DFT results

Formula, Functional, Remark, E_f(Hf_Mo) with respect to solid Hf and Mo [eV], "Impurity segregation energy, E(this site) − E(same site type 4.6 Å deep) [eV]"
Hf substituting for one Mo atom at a depth of 1.2 Å in Si-terminated hexagonal MoSi2(10-11), RPBE on rescaled rev-vdW-DF2 geometries, the same calculation in rev-vdW-DF2 missed its lab check on pure metals, -0.11, -0.42